Computed values

HSE03 gives TaNb2W3 [P4/mmm] a density of states within about 0.2 eV of the Fermi level of 0.653 states/eV per atom.
r2SCAN gives the Cu3Ni8(100) surface [C2/m, #12] (t_film = 3.8 Å) a density of states within about 0.2 eV of the Fermi level of 0.983 states/eV per atom, a spin polarisation near the Fermi level of -66.60 % and a largest spin moment on one atom of 0.843 μB.
MS-PBEl gives WIrRh3Ni3 [P-4m2] a net moment of 0.31 μB/atom.
PET-OMat-S (machine-learned potential) predicts that Ge4S2SeTe [R3m, #160] has a volume of 23.6 Å³/atom.
PBEsol gives CuAgLaGe2 [I-4m2, #119] a lowest optical phonon at the zone centre (negative if imaginary) of 54.82 cm⁻¹.
PBEsol gives the (0001) surface of TaIr3 [R-3m] (17.8 Å film) a surface energy of 2.96 J/m2.
HSE06 predicts that the β1-UK2F6(10-10) surface (t_film = 22.7 Å) has a calculated band gap of 3.41 eV.
HSE06 predicts that the CaRbCl3(101) surface [P4/mbm, #127] (t_film = 6.5 Å) has an electron affinity of 1.20 eV.
PBEsol gives the NiPtO2(11-20) surface [R-3m, #166] (t_film = 4.3 Å) (remark: not the ground state) a net moment of 0.16 μB/atom.
PBEsol+SOC predicts that NbSi7N8O4 [P1, #1] (intermediate pair configuration) has a net spin moment of the cell of 1.996 μB, a largest spin moment on one atom of 0.703 μB and a largest orbital moment on one atom, in size of 0.026 μB.
OFR2 predicts that the AlZnMg3(100) surface [C2/m, #12] (t_film = 10.4 Å) has a density of states within about 0.2 eV of the Fermi level of 0.334 states/eV per atom.
vdW-DF2 predicts that a bismuth dopant on a selenium site (Bi_Se) in Ga2CuAsSe2 [I-4m2, #119] (site fraction 1/10) (remark: doubtful: it includes the strain energy of another functional's geometry) has a substitution energy of 1.55 eV.
PBEsol gives the Mo2W3Nb4(10-10) surface [P-3m1, #164] (t_film = 15.6 Å) a surface energy of 3.34 J/m2.
mBEEF predicts that an arsenic dopant on a nitrogen site (As_N) (site 6 of 6) in GaIn3Sc2N6 [Cm, #8] (site fraction 1/24) (remark: doubtful: it includes the strain energy of another functional's geometry) has a substitution energy of 3.80 eV.
PET-OMAD-S (machine-learned potential) predicts that neutral antisite indium on the antimony sublattice (In_Sb) (site 4 of 6) in GaIn2Sb3 [P3m1, #156] (36-atom simulation cell, with respect to the elemental phases) has a defect formation energy of 1.38 eV.
r2SCAN gives the Pb4CaS5(001) surface [Immm, #71] (t_film = 10.4 Å) an ionization energy of 4.46 eV.